Simulation summary

With harmonic transition-state theory on optB88-vdW//rev-vdW-DF2, we obtain for Ru(CH2CHCH2)(a) → Ru(CH2CCH2)(a) + H(a) on the Ru(0001) facet (remark: the same calculation in rev-vdW-DF2 missed its lab check on barriers) a log10(kf/s⁻¹) at 200 °C of 5.8, a log10(kf/s⁻¹) at 300 °C of 6.9, a log10(kf/s⁻¹) at 400 °C of 7.7 and a log10 of the site-normalized backward rate constant in s⁻¹ at unit coverages, 300 °C of 7.2.